When Ba2TiTaO6 (P4/mmm) (+2.25% shear strain between [100] and [001]) is calculated with DFT-LDA, the density of states N(E) averaged over approximately E_F ± 0.2 eV is 0.228 states/eV per atom.
We ran DFT (PBEsol) on Ni2Si (Pnma) (+0.5% uniaxial strain along [001]) and found that its calculated E_gap is 0.00 eV. Measurements on unstrained Ni2Si (Pnma) find a band gap of 0 eV (metallic, no gap).
When Co2Ni (Cm) (+2% uniaxial strain along [001]) is calculated with EAM (force field), the atomic volume is 11.5 A^3/atom.
When SnReTe4 (P2/m) is calculated with DFT (PBEsol), the E_f is 0.01 eV per atom.